DFT results

Q: What does HSE06//r²SCAN+rVV10 give for originally adsorbate-free amorphous InGaZnO<sub>4</sub> following an uptake of 7.7 HBr per nm² (1.16 nm² cell) (remark: a rebuilt layer, which a real surface needn't reach; one patch of a glass that a learned potential made)?
A: The CBM of the slab's upper half vs. vacuum is -5.75 eV.